DFT results

Y3CuO6 [P-1], (110) surface, 8.6 Å film / PBEsol / surface energy γ 1.13 J/m2
PtTe2 [P-3m1], P substituting for Pt, 1 in 9 / PBEsol (remark: doubtful) / substitution energy E_sub 1.40 eV
ZrSc₂N₃(101̄0) slab [#164], 8.3 Å thick / PBEsol / workfunction 3.73 eV
Ga₅Zn₃ [#166] / PBEsol (remark: doubtful) / average DOS within approximately ±0.4 eV of the Fermi level 0.371 states/eV per atom
Ti3AgS6 [R-3], (11-20) surface, 8.8 Å film / r2SCAN / calculated electronic band gap 0.00 eV
molybdenum diphosphide [#36], Y_{Mo}, 1 of 12 replaced / r2SCAN+SOC (remark: doubtful: it includes the strain energy of another functional's geometry) / substitution energy E_sub 0.81 eV
ScPd5S [P4/mmm], neutral Pd vacancy (11-fold site), 28-atom cell / MS-B86bl / average DOS within approximately ±0.4 eV of the Fermi level 0.410 states/eV per atom
HfTiCrN₃(112̄0) slab [#156], 9.2 Å thick / PBEsol (remark: not the ground state) / magnetization M 0.35 μB/atom
Al₄Ga₃CuBa₂ [#115], neutral V_{Ba}, 30-atom supercell, elemental reference states / PET-OMat-S (machine-learned potential) / ΔEf 2.82 eV
RuV₃(001) slab [#63], 8.4 Å thick / r2SCAN+SOC / average DOS within approximately ±0.2 eV of the Fermi level 0.997 states/eV per atom
Ga₃B₂NP₄(112̄0) slab [#160], 5.2 Å thick / HISS+SOC (remark: doubtful: it includes the strain energy of another functional's geometry) / surface energy γ 1.03 J/m2
NbTa₃C(110) slab [#12], 12.5 Å thick / PBEsol / calculated electronic band gap 0.00 eV
IrBaNaH₆ [#216], Mn_{Ir}, 1 of 4 replaced / LAK / net spin magnetic moment per cell 2 Bohr magnetons / largest atomic spin magnetic moment 2.228 Bohr magnetons
KNa2P [Pmmn], neutral F interstitial, 32-atom cell / r2SCAN+rVV10 / net spin magnetic moment per cell 1 Bohr magnetons / largest atomic spin magnetic moment 0.134 Bohr magnetons
Cu₃Sr₂O₅ [#71] / PBEsol / formation enthalpy -1.53 eV atom⁻¹
WNb₄TiC₄ [#2], Hf_{Ti}, 1 of 4 replaced / PBEsol / average DOS within approximately ±0.4 eV of the Fermi level 0.417 states/eV per atom